Simulation summary

We ran r²SCAN+rVV10 on cubic KCdF3 (space group Pm-3m) (on the lattice of RbCdF3) (remark: doubtful) and found that its directionally averaged hole effective mass (harmonic mean) is 1.023 mₑ.
We ran GGA-PBEsol on Ti4Cu3 (space group I4/mmm) and found that its formation energy from the elements is -0.1 eV/atom.
We ran CHGNet 0.3.0 (machine-learned potential) on C40 VSi2 (under biaxial strain of -0.5% in the (11-20) plane) and found that its E_strained − E_unstrained is 0.401 meV per atom and its average in-plane stress (σxx + σyy)/2 (tensile > 0) is -1.091 GPa.
When chalcopyrite ZnSiAs2 (space group I-42d) (uniaxially strained by +2.4% along [001]) is calculated with GGA-PBEsol (remark: doubtful), the electron effective mass m* is 0.07 mₑ.
When BaLa2Nb2O9 (space group I4/mmm) is calculated with HSE, the unit-cell parameter a is 3.971 Å, the cell length c is 25.09 Å, the crystal density is 6.254 g cm⁻³, the average nearest-neighbor distance ⟨dNN⟩ is 2.116 Å, the minimum first-shell coordination distance d_min of O is 1.825 Å and the longest O–neighbour distance in the first coordination sphere is 2.343 Å.
When Cu2HgSiS2TeSe (space group P1) is calculated with HSE, the calculated Eg (direct) is 1.178 eV.
When Ni5Cu2 (space group Immm) is calculated with PET-OMat-S (machine-learned potential), the K0 is 189 GPa.
We ran GGA-PBEsol on L12 PtNi3 ((111) biaxial strain, ε∥ = +2%, ε⊥ = 0) and found that its total magnetic moment per atom is 0.6 μB per atom. Experiment gives unstrained PtNi3 (Cu3Au type (L1_2), ordered, Pm-3m) a saturation moment per atom of 0.38 μB (annealed, ordered; extrapolated to 0 K).